DFT results

At the r²SCAN+rVV10 level, the band of the bend of OH bonded to Si (mixed with the Si-O stretch of OH bonded to Si; motion of the slab's own bonds; the higher in wavenumber of 2 such; one mode per cell) at the reacting site after the step Mo(CO)6 → Mo(CO)5* + CO on α-cristobalite SiO2(101) with a single-silanol density of 4.9 nm⁻² (computational cell 1.6 nm² in area) (remark: the product may have lower forms) shows a relative contribution of the named vibration to the band of 55 %.